First-principles data

| crystal | symmetry | theory | ΔEf [eV atom⁻¹] | measured |
|---|---|---|---|---|
| Ni2MnV3(PO4)6 | P1, no. 1 | r2SCAN+U | -2.33 | - |
| Ni2B | C2/m, no. 12 | DFT (r2SCAN) | -0.23 | Ni2B (tetragonal, I4/mcm): formation enthalpy = -63.8 kJ/mol (298 K) |
| Cs2(HTe)(SeH) | Pm, no. 6 | r2SCAN+rVV10 | -0.75 | - |
| AgH2Cl4 | P-1, no. 2 | r2SCAN+rVV10 | -0.59 | - |
| KAgZn2Cl6 | C2/c, no. 15 | r2SCAN+rVV10 | -1.43 | - |
| Sr3Mn2RhO9 | P-3m1, no. 164 | r2SCAN+U | -2.29 | - |
| WRh3Zn2 | P4/mmm | DFT (r2SCAN) | -0.36 | - |
| ScZrRuCu | F-43m, no. 216 | DFT (r2SCAN) | -0.44 | - |
| BaCaPdAu | R3m, no. 160 | DFT (r2SCAN) | -0.67 | - |
| CaLaZnAl | F-43m, no. 216 | DFT (r2SCAN) | -0.33 | - |
| FrPtIO6 | P312 | DFT (r2SCAN) | -0.76 | - |
| CrTa2Se2S4 | R3m, no. 160 | r2SCAN+rVV10 | -0.99 | - |
| ordered Sr0.25Ca0.75Ni2 | R3m, no. 160 | DFT (r2SCAN) | -0.06 | - |
| Ra2PbSe3 | Immm, no. 71 | r2SCAN+rVV10 | -1.69 | - |
| La3GeI3 | I4132, no. 214 | r2SCAN+rVV10 | -1.51 | - |
| RuBi4Br2 | C2/m, no. 12 | r2SCAN+rVV10 | -0.33 | - |